a 3-atom Rh cluster on bare bixbyite In2O3(111), lowest form found, including any reaction with the surface by r2SCAN+rVV10 (remark: this method missed its lab check; it reacts with the surface, and a lower structure may well be missing) => E<sub>b</sub>/n relative to isolated adatoms (positive = attractive) 0.84 eV, excess energy per atom relative to the bulk metal 2.02 eV, E<sub>b</sub>/n relative to isolated gas-phase atoms (positive = bound) 3.77 eV
β-Si3N4(0001) with 6.0 NH2 and 6.0 NH per nm², reaction N-SiH2(NEt2)* + N → N-SiH(NEt2)* + NH (hydrogen abstraction by a radical; following N-H* + SiH2(NEt2)2 → N-SiH2(NEt2)* + HNEt2; the grafted Si is bonded to one NH of the surface), 1.50 nm² cell by transition-state theory on HSE06-D3(BJ)//r2SCAN+rVV10 (remark: not checked against measurements; the products lie above the transition state) => log10 reaction rate (s⁻¹ per free site, from the gas, 1 Torr, 100 °C) 2.6, log10 reaction rate (s⁻¹ per free site, from the gas, 1 Torr, 200 °C) 3.1, log10 reaction rate (s⁻¹ per free site, from the gas, 1 Torr, 300 °C) 3.4, log10 reaction rate (s⁻¹ per free site, from the gas, 1 Torr, 400 °C) 3.7